{"compound": "CdPb2STe2", "space_group": "I4/mmm", "method": "r2SCANh", "calculated band gap [eV]": 0.67}
{"compound": "SnPbTi4", "space_group": "P-6m2", "method": "vdW-DF3-opt1", "density of states within about 0.2 eV of the Fermi level [states/eV per atom]": 0.702}
{"compound": "MoSnSe4", "space_group": "Cm", "system": "at a pressure of 8 GPa", "method": "HSE06", "calculated band gap [eV]": 0.00}
{"compound": "ordered Al0.5Ga1.5O3", "space_group": "R3", "system": "biaxial ε∥ = +1%, (0001) plane", "method": "r2SCAN", "strain normal to the (0001) plane [%]": -0.654}
{"compound": "GaNb2C MAX phase", "space_group": "P63/mmc", "system": "+1.6% uniaxial strain parallel to [11-20]", "method": "PET-OMat-S (machine-learned potential)", "volume [Å³/atom]": 14.9}
{"compound": "MnBPb", "space_group": "P21/m", "system": "spins parallel", "method": "AM05", "volume [Å³/atom]": 15.3}
{"compound": "Ba2GeTe3", "space_group": "P-3m1", "method": "r2SCAN0", "calculated band gap [eV]": 2.54}
{"compound": "Ga2Ag2Eu", "space_group": "I4/mmm", "method": "PET-OMat-S (machine-learned potential)", "lowest optical phonon at the zone centre (negative if imaginary) [cm⁻¹]": 58.27}